First-principles data

With DFT-PBEsol, we obtain for PbSe5Sn4 [C2/m] a volume of 26.7 A^3/atom.

With DFT-r2SCAN, we obtain for a neutral Ca-on-Zn antisite in CaLaZn [I4mm] (27-atom cell) a near-Fermi-level density of states (DOS, window half-width ≈ 0.4 eV) of 0.974 states/eV per atom.

With TASK, we obtain for the (100) surface of FeNb2 [I4/mcm] (12.0 Å film) a near-Fermi-level density of states (DOS, window half-width ≈ 0.2 eV) of 0.947 states/eV per atom.

Calculations on FeCo5 [P4/mmm] with DFT-PBEsol yield a calculated E_gap of 0.00 eV.